| Formula | Symmetry | Method | Result |
|---|---|---|---|
| Cd2HO5P | P-1, #2 | r²SCAN + spin-orbit coupling | VB spin splitting 0.00 meV; spin-splitting parameter α of the valence band 0.00 eV Å; CB spin splitting 0.00 meV; spin-splitting parameter α of the conduction band 0.00 eV Å |
| Bi2Mg | Cmcm, #63 | r²SCAN+rVV10 | CIELAB lightness L* 89; a* value -1; b* value 6; C*ab 6 |
| Bi4Cu2LaO12Sr3 | P1, #1 | r²SCAN+U+rVV10 | Cu-site μ_spin magnitude (incl. SOC) 0.58 Bohr magnetons |
| Bi3La2O2Sr4 | I4/mmm, #139 | r²SCAN+rVV10 | λ_dip (reflectance) 410 nm; dip reflectivity R_dip 33 % |
| inverse spinel Co2NiO4 | Imma, #74 | HSE | theoretical direct band gap 1.31 eV |
| BaPaS6Ta | P-31c, #163 | HSE | theoretical direct band gap 2.51 eV; theoretical energy gap including spin-orbit interaction 2.37 eV; theoretical lowest direct bandgap including spin-orbit interaction 2.43 eV |
| Ga2I6KLa | R3, #146 | r²SCAN+rVV10 | volume 43.1 Å³ per atom |
| CsCu2RbSe2 | P21/m, #11 | r²SCAN+rVV10 | energy above the hull (EAH) 1 meV per atom; cohesive energy (E_coh) 3.36 eV per atom; theoretical density 4.15 g/cc |